orthorhombic GePbPt<sub>10</sub> in Pmmm; LDA (remark: doubtful: it includes the strain energy of another functional's geometry); E<sub>form</sub> -0.04 eV atom⁻¹
monoclinic NbSe<sub>8</sub>Sn<sub>2</sub>Ti in C2/m; HSE06; density of states N(E) averaged over approximately E<sub>F</sub> ± 0.4 eV 0.263 states/eV per atom